Simulation summary

indium tungstate (In2W3O12) (Pbcn, No. 60) was studied in r2SCAN shifted to the HSE06 gap, where its na(589 nm) equals 1.76, its refractive index nb at 589 nm equals 1.77 and its real part of the refractive index for E ∥ c at 589 nm equals 1.77.
Within r2SCAN+rVV10 shifted to the HSE06 gap, high-temperature trithallium lead pentabromide is found to have a refractive index perpendicular to the c axis at 589 nm of 2.44 and a real part of the refractive index for E ∥ c at 589 nm of 2.47.
Within r2SCAN+U shifted to the HSE06 gap, SrMg14VO16 (Pmmm) is found to have a na(589 nm) of 1.79, a refractive index nb at 589 nm of 1.77 and a real part of the refractive index for E ∥ c at 589 nm of 1.79.
C8H7N3O3S (P-1, No. 2) was studied in r2SCAN+rVV10 shifted to the HSE06 gap, where its 589 nm refractive index along an indicatrix axis inclined at 35° to a equals 1.55, its refractive index at 589 nm in a direction 28° from the b axis equals 2.03 and its 589 nm refractive index along an indicatrix axis inclined at 55° to a equals 2.17.